Calculated properties

crystal & space group & system & functional & remark & result \\
\hline
ScSbTe$_3$ & - & sheet & HSE06 & doubtful: the k-points may have missed a band edge, or a crossing of bands & calculated direct band gap 1.613 eV \\
TiTaNbN3 & Imm2 & - & LAK & - & E$_{form}$ -1.28 eV/atom \\